DFT results

Within r²SCAN, Bi16Sn15WO56 in P-1 (remark: the magnetic order is undecided) is found to have a max. atomic moment of 0.81 μB and a μ0M of 0.02 T.

Mg7WO8(O2)4 in P1 was studied in r²SCAN, where its max. atomic moment equals 0.74 μB and its μ0M equals 0.00 T.